monoclinic RbMnPaO5 [Cc] | r2SCAN+U | μ_Mn 2.41 μB | μ_Pa 0.05 μB
orthorhombic TaNbVMo [Imm2] | r²SCAN | μ_V 0.55 μB | μ_Mo -0.05 μB
K2UI2Cl4 [C2/m] | r2SCAN+U | μ_U 1.87 μB
trigonal Tl3Cu2NiBr9 [P-3m1] | r2SCAN+U+rVV10 | μ_Cu -0.33 μB | μ_Ni 1.47 μB
tetragonal CrZn12 [I4/mmm] | r²SCAN | μ_Cr 3.85 μB
tetragonal NbRhPt14 [P4/mmm] | r²SCAN | μ_Rh 0.35 μB
triclinic TlAgUSe4 [P-1] | r2SCAN+rVV10 | μ_U 1.74 μB
tetragonal ScTa4Mn5 [P4/mmm] | r²SCAN | μ_Sc -0.45 μB
monoclinic KCuScF6 [C2] | r2SCAN+U | μ_Cu 0.81 μB
AcCuIO6 [C2] | r²SCAN | μ_Cu 0.69 μB
triclinic AgCu2Cl6 [P-1] | r2SCAN+U+rVV10 | μ_Ag 0.38 μB | μ_Cu 0.58 μB
monoclinic BaSr2RuO6 [P21/c] | r²SCAN | μ_Ru 1.10 μB